Simulation summary

Calculations on the point defect Ag<sub>In</sub> (4-fold site) in cubic Pt<sub>3</sub>In<sub>7</sub> [No. 229] (on 1 of 28 sublattice sites) with PET-OMat-S (machine-learned potential) yield a substitutional energy of 0.60 eV.
With HSE06@PBE, we obtain for a 2D sheet of monoclinic Hf<sub>2</sub>SnS<sub>6</sub> [No. 12] (2L) a CBM depth below vacuum of 5.28 eV.